With r2SCAN+rVV10, we obtain for the reaction As-As + HF → As-F + H-As of one molecule with one As-As bond in amorphous As2Se3 (at one 2.46 Å bond picked as typical, with the attacked As bonded to 2 Se and 1 As, and the leaving As to 2 Se and 1 As at angles of 88° and 105° to the bond, at the transition state) (remark: a learned potential made the glass; the highest of 2 saddles) a Bader charge on the attacked As atom of 0.59 e, a q$_{Bader}$(leaving As) of 0.37 e, a Bader charge q of the F from the incoming molecule of -0.71 e and a partial charge (Bader) on the transferred H of 0.20 e.